## potassium tetrafluoroiodate [I4/mcm, no. 140]
PBEsol results
remark: without LO-TO splitting
top optical phonon: 498 cm-1

## MgAg2In [Fm-3m], on the lattice of MgAg2Cd
PBE results
density of states within about 0.2 eV of the Fermi level: 0.206 states/eV per atom
mean Fermi velocity: 14.25 10⁵ m/s

## Cs<sub>2</sub>VPbI<sub>6</sub> [Fm-3m, no. 225]
revPBE results
net moment: 0.30 μB/atom

## nickel germanide [P2<sub>1</sub>3, no. 198]
RPBE results
remark: doubtful: it includes the strain energy of another functional's geometry
energy relative to the Pnma structure: 139.7 meV/atom

## PtCu<sub>2</sub>Al [R3m, no. 160]
EAM (force field) results
elastic constant C11: 208.1 GPa
elastic constant C12: 112.9 GPa
elastic constant C13: 90.53 GPa
elastic constant C33: 257.2 GPa
elastic constant C44: 22.44 GPa

## WMoS<sub>2</sub>Te<sub>2</sub> [P-6m2, no. 187]
PBE+D3(BJ) results
volume: 20.4 Å³/atom

## LiAlC [P6<sub>3</sub>/mmc, no. 194]
PBE results
elastic Debye temperature: 688.1 K

## C40 NbSi2 [P6422], +1.5% uniaxial strain along [1-100]
PBEsol results
lattice constant a: 4.819 Å
lattice constant c: 6.553 Å
density: 5.684 g/cm³
mean distance to the nearest neighbour: 2.570 Å
shortest distance from Nb to its first shell of neighbours: 2.600 Å
longest distance from Nb to its first shell of neighbours: 2.856 Å
experiment: unstrained NbSi2 (hexagonal, P6222): a = 4.79, c = 6.583 Å (powder, X-ray diffraction), density 5.5 g/cm³